Task: estimate the r2SCAN+rVV10 result for SrPd$_5$ (10$\bar{1}$0) deposited on KNdS$_2$ (10$\bar{1}$4) (remark: this method failed a lab check: work of separation).
Answer: ideal work of separation 1.28 J m⁻²

Q: What does r2SCAN+rVV10 with HSE06 band edges give for CaZn$_2$P$_2$ (0001) contacted by Sc$_5$Ge$_3$ (0001) (remark: this method failed a lab check: a barrier's change between two metals on one substrate)?
A: The n-type Schottky barrier height is 0.604 eV and the p-type Schottky barrier height is 0.893 eV.

Q: What does r2SCAN+rVV10 with HSE06 band edges give for I4/m Ti5Se4(110) on R3m InSe(0001) (remark: this method failed a lab check: a barrier's change between two metals on one substrate)?
A: The n-type Schottky barrier height is -0.340 eV and the p-type Schottky barrier height is 1.46 eV.

Task: estimate the r2SCAN+rVV10 with HSE06 band edges result for P21/m MoTe2(001) on F-43m BAs(110) (remark: this method failed a lab check: a barrier's change between two metals on one substrate).
Answer: n-type Schottky barrier height 1.09 eV and p-type Schottky barrier height 0.668 eV